First-principles data

GaPaTe (space group I4/mmm) / r²SCAN+rVV10 / theoretical energy gap including spin-orbit interaction 0.00 eV
SrIn₂Ga₂ (space group I4/mmm) / r2SCAN / minimum Ga–Ga interatomic distance 2.48 Å / distance between the nearest indium and gallium atoms 2.82 Å / distance between the nearest strontium and gallium atoms 3.54 Å